Cu₂CoS₃ (copper cobalt sulfide) (Pmmn), +1% [001] uniaxial strain, lateral dimensions fixed / PBEsol+DMFT / largest lasting moment of a d shell in the paramagnet: 0.282 μB / largest instantaneous moment of a d shell: 1.536 μB / mass enhancement of the quasiparticles: 1.270
SrSbO₃ (C2/m) / GGA-PBEsol / lowest optical phonon at the zone centre (negative if imaginary): 67.44 cm⁻¹ / mean electronic relative permittivity: 6.364 / long-wavelength refractive index (mean over directions): 2.523
AgAlSe₂ (silver aluminium diselenide) (I4/mcm), in the NaAlSe₂ lattice / PBEsol+D3(BJ) / density of states within about 0.2 eV of the Fermi level: 0.049 states/eV per atom
Ag-Cu-Au-Sn compound AgCuAuSn (Pmmm) / SG4 / volume: 16.8 Å³/atom
Hf-Sc-Ru-In compound HfSc₅Ru₈In₂ (P2/m) / r²SCAN / bulk modulus: 167 GPa
C₅RuSe₅ (C2/c), at p = 8 GPa / r²SCAN+rVV10 (remark: doubtful) / hole mass (harmonic mean over directions): 0.874 m_e
MgCdPb2O4 (Pmm2) / TASK / mean electron effective mass: 0.73 m_e
Cu3IrCd8 (Pm-3m) / HISS / density of states within about 0.4 eV of the Fermi level: 0.333 states/eV per atom
VCoGe2 (P4/nmm), -0.5% biaxial strain in the (001) plane / optB88-vdW / density of states within about 0.2 eV of the Fermi level: 0.804 states/eV per atom / energy relative to the unstrained cell: 0.571 meV/atom / mean in-plane stress, positive in tension: -1.351 GPa
Ni7AuAl4 (Pm) / HSE / volume: 11.9 Å³/atom
FeCuSi (iron copper silicide) (P6₃/mmc) / rev-vdW-DF2 (remark: not the ground state) / net magnetic moment: 0.41 μB/atom
rutile titanium(IV) oxide (P4₂/mnm) / PBEsol+U / calculated smallest direct gap: 2.202 eV; vs experiment: smallest direct gap 3.2 eV (rutile)